Calculated properties

Compound, Symmetry, Case, Theory, Magnetic moment per atom [Bohr magnetons per atom]
hexagonal W₂Ir₃Co₃, P6̄m2, under biaxial strain of -1.5% in the (112̄0) plane, DFT-PBEsol, 0.2